HSE06 predicts that a C–Mg defect pair (CO–MgSi) in alpha-quartz O2Si (P3221) (charge 0, spin 1, about C1 symmetry, nucleus: O with 2 Si at 1.61 to 1.62 Å, 3.09 Å from the atom with the most spin) (remark: the ground state is unsure) has a principal ¹⁷O hyperfine value (smallest in size) of -4.20 MHz, a principal ¹⁷O hyperfine value (middle in size) of -4.23 MHz, a principal ¹⁷O hyperfine value (largest in size) of -7.32 MHz and a core-polarization part of the isotropic ¹⁷O hyperfine coupling of 0.54 MHz.
HSE06 gives B at an interstitial site (B_i) in m-HfO2 (charge -2, spin 1/2, about C1 symmetry, nucleus: O with 4 Hf at 2.12 to 2.27 Å, 2.64 Å from the atom with the most spin) (remark: this charge is never the stable one) a principal ¹⁷O hyperfine value (smallest in size) of -33.7 MHz, a principal ¹⁷O hyperfine value (middle in size) of -33.9 MHz, a principal ¹⁷O hyperfine value (largest in size) of -60.8 MHz and a core-polarization part of the isotropic ¹⁷O hyperfine coupling of 6.80 MHz.